Simulation summary

Q: What does DFT-PBEsol give for ScInN2 in P3m1, no. 156?
A: The orientationally averaged effective hole mass (harmonic average) is 0.523 m₀, the VRH shear modulus G is 41.83 GPa, the Young's modulus E in the Hill approximation is 113.1 GPa, the C11 is 225.4 GPa and the C12 is 129.9 GPa.

Q: What does hybrid DFT (HSE06) give for the GaAl2Sb3(010) surface in Cc, no. 9 (19.5 Å film)?
A: The E_vac − E_VBM is 5.11 eV.

Q: What does HISS give for the IrPdSi2(001) surface in P21/m, no. 11 (12.1 Å film)?
A: The electronic DOS in a window of about ±0.2 eV centered on the Fermi energy is 0.238 states/eV per atom.

Task: estimate the DFT-PBEsol result for Sb on the Te site (Sb_Te) (site 1 of 3) in Zn7S4Te3 in R3m, no. 160 (1 in 9) (remark: doubtful: it relaxed to a cell whose proportions differ from the given one's by over 8%).
Answer: substitution energy E_sub 1.18 eV

Task: estimate the DFT (r2SCAN) result for the (100) surface of In4AlP3Sb2 in I-4m2 (4.3 Å film).
Answer: calculated energy gap 1.20 eV

Q: What does hybrid DFT (HSE06) give for the Mg2ZnS2Se(100) surface in Cmc21, no. 36 (6.0 Å film)?
A: The ⟨d_NN⟩ is 2.380 Å, the film thickness (nucleus to nucleus) is 4.114 Å and the minimum nearest-neighbour distance is 2.346 Å.

Q: What does r²SCAN-L give for AgBO2 in C2/c?
A: The orientationally averaged effective hole mass (harmonic average) is 1.740 m₀.

Q: What does DFT (LDA) give for a (0001) film of V2Ru (about 13 Å thick ({111} on the underlying cubic axes), with Cr for the outermost V)?
A: The electronic DOS in a window of about ±0.2 eV centered on the Fermi energy is 0.846 states/eV per atom.